Simulation summary

| Formula | Symmetry | System | Theory | Formation energy [eV] |
|---|---|---|---|---|
| InGa3Al2N6 | R3 | neutral missing nitrogen atom (site 1 of 4), relative to the pure elements, supercell of 24 atoms | MACE-MPA-0 (machine-learned potential) | 3.6 |